Li$_{3}$Au (No. 225), 197Au Mössbauer spectrum by r2SCAN -> gold quadrupole splitting Δ 0.00 mm/s
CaLaCuAu (No. 216), 197Au Mössbauer spectrum by r2SCAN -> gold quadrupole splitting Δ 0.00 mm/s